| crystal | symmetry | case | functional | remark | result |
|---|---|---|---|---|---|
| MnFe2Pt | Pmm2 | Pb substituting for Pt (8-fold site), 25% Pb | DFT (PBE) | - | cell length a 3.553 angstrom; cell parameter along the b axis 3.995 angstrom; c 7.836 angstrom; mean dopant-site bond length (CN = 8) 2.718 angstrom; relative change in volume per atom 3.557 % |
| InGaS2 | Pmn21 | point defect V_In^0, supercell size: 32 atoms, reference: pure elements | DFT (PBEsol) | - | E_f 3.2 eV |
| W2MoSi6(001) surface | C222 | t_film = 6.6 Å | SevenNet-0 (machine-learned potential) | - | E_surf 1.3 J/m2 |
| Ga2AlAs2Sb | P3m1 | (11-20) surface, 8.3 Å film | HSE06+D3(BJ) | - | IP 5.3 eV |
| hexagonal Laves phase ZrAl2 | - | point defect V_Al^0 (site 1 of 2), 36-atom supercell, Al-rich conditions | DFT (PBEsol) | doubtful: the reference from which the result counts may be unsound | E_f 2.1 eV |
| CsRbSnI2Br4 | I-4m2 | - | revTPSS | - | formation enthalpy -1.3 eV/atom |
| WMoS3Se | Cm | - | PBE+D3(BJ) | - | mean atomic volume 18 Å³ per atom |
| Ga5AlN6(10-10) surface | P31m | t_film = 9.6 Å | MACE-MPA-0 (machine-learned potential) | - | E_surf 1.6 J/m2 |
| CoNi2Cu3 | Pmmm | - | MACE-MPA-0 (machine-learned potential) | - | lowest Γ-point phonon frequency excluding acoustic modes (imaginary reported as negative) 94.28 1/cm |
| D022 VAl3 | I4/mmm | point defect In_Al (site 1 of 2), on 1 of 27 sublattice sites | r2SCAN meta-GGA | - | substitution energy 1.2 eV |
| wurtzite CdTe(11-20) surface | P63mc | t_film = 9.2 Å | DFT-LDA | doubtful: it includes the strain energy of another functional's geometry | E_surf 0.3 J/m2 |
| TaC | - | (11-20)-oriented film, approx. thickness 8 Å, Nb instead of the outermost Ta | PW91 | - | theoretical energy band gap 0.0 eV |